Si(100)-2×1 saturated with coadsorbed NH2 and H (one pair per dimer, all NH2 on one side of the row), reaction N-H* + AlMe3 → N-AlMe2* + CH4 (first ligand exchange), slab area 1.18 nm² per cell; transition-state theory on HSE06-D3(BJ)//r2SCAN+rVV10 (remark: r2SCAN+rVV10 missed its lab check on barriers); log_10 r for barrier crossing from the gas phase (r in s⁻¹ per unoccupied site, p = 1 Torr, T = 300 °C) 1.7; log_10 r for barrier crossing from the gas phase (r in s⁻¹ per unoccupied site, p = 1 Torr, T = 400 °C) 1.3; log10(k/s⁻¹) from the adsorbed state at 100 °C -1.2; log10(k/s⁻¹) from the adsorbed state at 200 °C 1.8; log10(k/s⁻¹) from the adsorbed state at 300 °C 3.7; log10(k/s⁻¹) from the adsorbed state at 400 °C 5.0
low-cristobalite SiO2(101) carrying 4.9 single silanol (≡Si–OH) sites per nm², etch step (*O)3Si(OCH3) + H2O(g) → (*O)2Si(OCH3)(OH) + *OH (H2O breaking the Si-O back bond), supercell cross-section 1.63 nm²; transition-state theory on RPBE//r2SCAN+rVV10 (remark: r2SCAN+rVV10 missed its lab check on barriers); common logarithm of the rate in s⁻¹ per empty site for crossing the barrier from the gas at 1 Torr and 25 °C -24.9; common logarithm of the rate in s⁻¹ per empty site for crossing the barrier from the gas at 1 Torr and 250 °C -13.5; common logarithm of the rate in s⁻¹ per empty site for crossing the barrier from the gas at 1 Torr and 600 °C -7.3; log10(k/s⁻¹) for barrier crossing from the adsorbed state at 25 °C -18.8; log10(k/s⁻¹) for barrier crossing from the adsorbed state at 250 °C -5.5; log10(k/s⁻¹) for barrier crossing from the adsorbed state at 600 °C 1.6
Cl-covered Si(001)-2×1, reaction AsH3(g) + Cl* → AsH2* + HCl(g) (exchange with a surface group; the two bonds swap partners) at a surface Ge atom next to Si, 2.36 nm² cell; transition-state theory on HSE06-D3(BJ)//r2SCAN+rVV10 with a CCSD(T) cluster correction (remark: not checked against measurements); log_10 r for barrier crossing from the gas phase (r in s⁻¹ per unoccupied site, p = 1 Torr, T = 400 °C) -3.7; log_10 r for barrier crossing from the gas phase (r in s⁻¹ per unoccupied site, p = 1 Torr, T = 600 °C) -2.2; log_10 r for barrier crossing from the gas phase (r in s⁻¹ per unoccupied site, p = 1 Torr, T = 800 °C) -1.2; log_10 r for barrier crossing from the gas phase (r in s⁻¹ per unoccupied site, p = 1 Torr, T = 1000 °C) -0.5
(0001)-oriented β-Si3N4 covered by NH2 and NH species at respective areal densities of 6.0 and 6.0 per nm², etch step (*N)2(*NH)SiH + H2O(g) → (*N)2(*NH)Si(OH) + H2(g) (H2O replacing H), supercell cross-section 1.50 nm²; transition-state theory on rev-vdW-DF2//r2SCAN+rVV10 (remark: r2SCAN+rVV10 missed its lab check on barriers); common logarithm of the rate in s⁻¹ per empty site for crossing the barrier from the gas at 1 Torr and 25 °C -22.3; common logarithm of the rate in s⁻¹ per empty site for crossing the barrier from the gas at 1 Torr and 250 °C -11.8; common logarithm of the rate in s⁻¹ per empty site for crossing the barrier from the gas at 1 Torr and 600 °C -6.0; log10(k/s⁻¹) for barrier crossing from the adsorbed state at 25 °C -19.6; log10(k/s⁻¹) for barrier crossing from the adsorbed state at 250 °C -5.6; log10(k/s⁻¹) for barrier crossing from the adsorbed state at 600 °C 1.8